Simulation summary

Calculations on Ge substituting for Co (GeCo) in cubic CoSi2 (Fm-3m) (Δμ_i ≤ 0 and vacancy E_f ≥ 0 as the only bounds on the rich limits, no limits from other compounds) with optB86b-vdW on r2SCAN geometries (remark: not checked against measurements) yield a solution energy (Co-rich, Ge from bulk Ge) of 2.42 eV and a solution energy (Si-rich, Ge from bulk Ge) of 1.07 eV.
With r2SCAN+rVV10//rev-vdW-DF2, we obtain for the reaction Mo(N(CH3)2)* → Mo(CH3NCH2)* + H* on Si-terminated Mo5Si3(110) (remark: this method puts whole depositions too far uphill) a reaction energy (each species adsorbed separately) of 0.11 eV.
With DFT-PBEsol, we obtain for wurtzite AlN alloyed with B at 8.33% of the cation sites ((0001) film, -3% epitaxial strain, one Al44B4N48 SQS supercell) (remark: not checked against measurements) a lattice constant a of 2.977 Å and a lattice constant c of 4.999 Å.
Calculations on gaseous RuH2F2 (name: difluorodihydridoruthenium) with B2GP-PLYP-D3(BJ)//ωB97X-D3(BJ) (remark: not checked against measurements) yield a vertical ionization energy of 10.85 eV, an adiabatic ionization energy (the cation is rearranged) of 9.06 eV, a vertical electron affinity of 1.46 eV, an adiabatic electron affinity of 1.94 eV and an anion vertical detachment energy of 2.46 eV.
Calculations on MoO2(NH2)Br2 bound to the (001) face of β-Mo2N terminated by both molybdenum and nitrogen with optB88-vdW//rev-vdW-DF2 (remark: the same calculation in rev-vdW-DF2 missed its lab check) yield a formation energy (against Mo(s), HBr(g), NH3(g), H2O(g) and H2(g)) of -6.94 eV.
With r2SCAN+rVV10, we obtain for an isolated slab with 2 metal-atom layers built from bulk ferroelectric Pca21 HfO2 in the (111) orientation (c as the polar axis, uptake of 4 H2O per surface in a 45 Å² cell) (remark: this method missed its lab check; includes the effect of the field from its faces' net charge) an energy change from the bare film (per H2O taken up, negative if favorable) of -1.310 eV.
With B2GP-PLYP-D3(BJ)//ωB97X-D3(BJ), we obtain for the gas-phase dissociative electron attachment e⁻ + SiMe(CF3) → SiMe + CF3⁻ (remark: not checked against measurements) a thermochemical threshold energy at 0 K of 1.39 eV.
Calculations on CH3CH* on Co(0001) with rev-vdW-DF2 (remark: this method missed its lab check) yield a formation energy (against CH4(g) and H2(g)) of 1.37 eV.
Calculations on the gas-phase dissociative electron attachment e⁻ + Si(vinyl)Cl → Si(vinyl)⁻ + Cl with CCSD(T)//ωB97X-D3(BJ) (remark: not checked against measurements) yield a thermochemical threshold energy at 0 K of 3.39 eV.
Calculations on orthorhombic LaRh3Si2 (Imma) (structure optimized with r2SCAN, axes chosen so that b > a > c) with PBEsol + Boltzmann transport with a constant mean free path (remark: the same calculation in r2SCAN missed its lab check; so anisotropic that a polycrystal's value can lie far from the mean) yield an apparent carrier density from the size of the mean Hall coefficient at 295 K of 0.308 ×10²² cm⁻³ and a Hall mobility at 295 K per nm of mean free path of 5.21 cm²/(V s).
Calculations on the etch step (*Si)2(*SiCl)SiCl → the surface without it + SiCl2(g) (SiCl2 leaving, with its neighbour's Cl; biaxially strained by -2%) on Si(100)-(2×1):Cl with one Cl per dimer atom (in-plane cell area of 1.14 nm²) with r2SCAN+rVV10 (remark: this method missed its lab check on desorption; for the first to leave a perfect terrace) yield a reaction energy (to the separated products) of 5.19 eV.
With PBEsol with a finer k-mesh on r2SCAN+rVV10 geometries, we obtain for a shorted capacitor of polar (Pca21) Hf0.5Zr0.5O2 (001) between Mo(110) electrodes (8 cation planes thick, ordered alloy, bcc Mo strained to fit the film, abrupt single-domain model, polarization counted from cubic fluorite, with 1 O added for each outermost cation at its top interface, polarized toward the top interface) (remark: the same calculation in HSE06 missed its lab check) an electron barrier (interface that the polarization points away from) of 1.35 eV, an electron barrier (interface that the polarization points toward) of 1.34 eV, a hole barrier (interface that the polarization points away from) of 2.69 eV and a hole barrier (interface that the polarization points toward) of 2.70 eV.
Calculations on a C atom (in C4H9O; bonded to 3 H and C) of reacted butanal (turned into C4H9O (with H from the slab, on Ru)) on H-covered Ru(0001) (θ = 1 ML, fcc sites) (surface coverage 0.99 nm⁻²) with RPBE ΔSCF on r2SCAN+rVV10 geometries (remark: not checked against measurements; other products may be lower; the hole is probably overscreened in this small cell) yield a core-level C 1s binding-energy shift (relative to C bonded to 3 H and C in gaseous butanal, after adding the adsorbate-free surface's work function) of -1.01 eV.
With harmonic transition-state theory on rev-vdW-DF2, we obtain for the elementary step MoOBr2* → MoOBr* + Br* on Si-terminated MoSi2(10-11) (hexagonal phase) (remark: this method missed its lab check on barriers; the surface itself rearranges) a log10 of the backward rate constant in s⁻¹ (300 °C, per site at unit coverages) of 6.0.
With r2SCAN+rVV10, we obtain for the reaction MoCl5 → MoCl4* + Cl* at a full inhibitor layer of methanesulfonic acid (bound by MeSO3H + OH* → CH3SO3* + H2O; 3.6 per nm²), less one molecule per cell, on a-Al2O3 slab with 7.2 surface OH per nm² (supercell area of 1.11 nm²) (remark: not checked against measurements; one patch of a glass that a learned potential made; the slab has a lower form) a reaction energy (from the separated reactants to the adsorbed products) of -1.48 eV.
With HSE06+D3(BJ)//r2SCAN+rVV10, we obtain for a single Fe adatom on 1L-MoS2 (not reacted with the substrate) (remark: the same calculation in r2SCAN+rVV10 missed its lab check) a binding energy against the free atom (positive if bound) of 1.18 eV.
With DFT-HSE06, we obtain for the C–O complex (C_N–O_i) in β-Si3N4 (P6_3/m) (charge +2, spin 1/2, on the N site with 3 Si at a mean 1.73 Å, about C1 symmetry, nucleus: O with 1 C at 1.38 Å and 2 Si at 1.78 to 1.81 Å, part of the defect, 1.38 Å from the atom with the most spin) a net p spin on the atom (in its PAW sphere) of 0.024 electrons.
Calculations on the ligand transfer F* + Sn(acac)2 → acac* + SnF(acac), which hands acac to a top La atom (originally bonded to 9 F) on LaF3 surface with (0001) orientation (cell area 1.33 nm²) with ωB97M-V//r2SCAN+rVV10 (remark: r2SCAN+rVV10 missed its lab check on barriers; a higher saddle may lie on the way; a lower path may exist; the saddle covers only a later part of the step) yield an activation barrier (from the adsorbed state) of 0.73 eV and a transition-state energy (relative to the separated reactants) of -0.89 eV.
With LAK with a full core hole on r2SCAN geometries, we obtain for an O atom (neighbours Ga at 1.87 Å (which has 4 O), In at 2.11 Å (4 O), In at 2.15 Å (5 O); 2.5 Å from the defect) at an O vacancy (charge 0; the missing O was bonded to 3 In; nearest metals In at 1.8 Å, In at 2.3 Å, In at 2.3 Å, In at 3.1 Å and In at 3.6 Å) in amorphous In-Ga-Zn oxide (In:Ga:Zn = 10:1:1) (1 eV broadening, energy scale calibrated to ZnO's measured peak) (remark: such values missed their lab check; a learned potential made the glass; it may ionize in a larger cell) an onset of the O K-edge absorption (where the cross-section reaches 0.25 Mb) of 531.39 eV, a centroid of the O K-edge absorption (over 528 to 548 eV) of 538.32 eV, a peak energy of the O K-edge absorption (1st of 3 peaks) of 534.2 eV, a peak energy of the O K-edge absorption (2nd of 3 peaks) of 536.8 eV and a peak energy of the O K-edge absorption (3rd of 3 peaks) of 545.6 eV.
Calculations on the isolated neutral Ge–Lu diatomic system (lowest-energy electronic solution found) with scalar-relativistic r2SCAN yield an energy of the next electron configuration found above the lowest (0.6 Å apart) of 0.03 eV, an energy of the next electron configuration found above the lowest (0.7 Å apart) of 0.26 eV, an energy of the next electron configuration found above the lowest (0.8 Å apart) of 0.11 eV, an energy of the next electron configuration found above the lowest (1 Å apart) of 0.41 eV, an energy of the next electron configuration found above the lowest (1.1 Å apart) of 0.22 eV and an energy of the next electron configuration found above the lowest (1.2 Å apart) of 0.70 eV.
Calculations on O interstitial at the coincidence-site-lattice interface between CoAl(110) and Si-terminated 3C-SiC(111) (most favorable segregation site, 1 solute per 0.90 nm², supercell with 8:11 surface cells, rotation angle 12.4°, in-plane strains in SiC of 3.1% and -3.3%) with DFT-r2SCAN (remark: an idealized interface, with no sites tried inside the SiC; may not be fully relaxed; the host has moments that may be an artifact; the interface was relaxed in a higher electronic state) yield a shortest O-Si distance from the solute of 1.68 Å, a shortest O-Al distance from the solute of 1.84 Å, a shortest O-Co distance from the solute of 2.01 Å, a Bader charge of the O solute of -1.74 e, a Hirshfeld magnetic moment of the O solute of 0.01 μB and a Voronoi volume of the O solute of 9.3 Å³.
With DFT-r2SCAN, we obtain for a near-interfacial (V_O + H) defect in the a-Al2O3/bixbyite In2O3(001) heterostructure (7.3 Å from interface 1, on the bixbyite In2O3 side) (remark: one site in one model; the passivant doesn't stay bonded at the defect; its depth differs with its charge; this method missed its lab check) a O-H bond length (charge state +3) of 1.008 Å, a harmonic O-H stretch wavenumber (charge state +3) of 2880 cm-1, an anharmonic O-H stretch wavenumber (charge state +3) of 2403 cm-1, a harmonic O-D stretch wavenumber (charge state +3) of 2097 cm-1 and an anharmonic O-D stretch wavenumber (charge state +3) of 1855 cm-1.
Calculations on an I interstitial (I_i) in cubic W (Im-3m) (P_HI = P_H2 = 1 bar, solid solution only, compounds not considered) with PBEsol on rescaled r2SCAN geometries (remark: not checked against measurements; the small cell strains the interstitial, raising its energy) yield a log10 of the solubility in I atoms per host atom (100 °C) of -192.4, a log10 of the solubility in I atoms per host atom (400 °C) of -108.9 and a log10 of the solubility in I atoms per host atom (800 °C) of -70.0.
With ωB97M-V without VV10//ωB97X-D3(BJ), we obtain for gaseous W(iPr)F5 (name: pentafluoro(isopropyl)tungsten) a dipole moment of 3.03 D.
With RPBE//r2SCAN+rVV10, we obtain for the reaction GaI2* + F* + SiI4(g) → GaI3* + SiFI3(g) at a top Ga atom (originally bonded to 5 F) on fivefold site of GaF3(01-12) (cell area 2.01 nm²) (remark: not checked against measurements; a state may be metastable) a reaction energy of the ligand's uptake of -0.91 eV.
Calculations on the gas-phase dissociative ionization e⁻ + Ga(allyl)Me2 → GaMe2⁺ + allyl + 2 e⁻ with B2GP-PLYP-D3(BJ)//ωB97X-D3(BJ) (remark: not checked against measurements) yield a thermochemical threshold energy at 0 K of 8.46 eV.
Calculations on O vacancy with added N near the amorphous SiO2/amorphous InGaZnO4 interface (model 2) (0.5 angstroms inside the InGaZnO4 (amorphous) from interface 1) with HISS (remark: one site in one model; includes a wider rearrangement of the stack; a lower structure may be missing; not checked against measurements) yield a passivation reaction energy (negative if exothermic) exchanging atoms with N2 molecules (Fermi level at mid-gap of amorphous InGaZnO4) of 3.13 eV and a passivation reaction energy (negative if exothermic) from NH3, releasing 3/2 H2 (Fermi level at mid-gap of amorphous InGaZnO4) of 4.36 eV.
With DFT-r2SCAN, we obtain for an O atom (bonded to 2 In and 2 Zn; 2.27 Å from the defect) at interstitial H (charge +1; as a hydroxyl; nearest metals Zn at 2.3 Å, In at 2.4 Å, In at 2.5 Å, Zn at 2.6 Å and In at 3.0 Å) in amorphous In-Ga-Zn oxide (In:Ga:Zn = 5:1:6) (remark: such values missed their lab check; a learned potential made the glass) a quadrupole coupling C_Q of ¹⁷O of 1.06 MHz and a field-gradient asymmetry η of 0.54.
With r2SCAN+rVV10, we obtain for a shorted capacitor of tetragonal (P4mm) BaTiO3 (001) between Ir(001) electrodes (16 cation planes thick, ending in TiO2 below and BaO above, fcc Ir strained to fit the film, abrupt single-domain model, polarized away from the top interface, at the interface that the polarization points away from) (remark: not checked against measurements) a distance from the film's outermost cations to the electrode's first plane of 2.67 Å, a buckling of the electrode's first plane of 0.29 Å, a Bader charge of the nearer half of the electrode of 0.21 e/nm², a mean Bader charge of the film's outermost O of -1.20 e and a greatest height of the film's O beyond its outermost cations of 0.41 Å.
Calculations on the 3C polytype of SiC (F-43m) in which aluminum substitutes for 0.926% of the silicon atoms (4.5×10²⁰ dopants per cm³) (periodically doped with neutral impurities, r2SCAN cell parameters from before doping, excluding SOC) with TASK on r2SCAN geometries (remark: the same calculation in HSE06 missed its lab check) yield a calculated change in the band gap on doping (between the host-like band edges) of -0.021 eV.
Calculations on H migration by the interstitial mechanism in PtAl2 (Fm-3m) (no tunneling) with r2SCAN+rVV10 + harmonic transition-state theory on rescaled r2SCAN geometries and vibrations (remark: not checked against measurements; the saddle has a very soft mode, so its vibrations are rough) yield a log10 of the diffusivity in m²/s (100 °C) of -9.4, a log10 of the diffusivity in m²/s (400 °C) of -8.0, a log10 of the diffusivity in m²/s (800 °C) of -7.4, an activation energy of diffusion (Arrhenius slope at 400 °C) of 0.22 eV and a log10 of the diffusion prefactor D0 in m²/s (400 °C) of -6.4.
With r2SCAN with HSE06 band edges, we obtain for In substituting for Al (InAl) in MgAl2O4 spinel a highest stable charge of 0.00 e and a lowest stable charge of -2 e.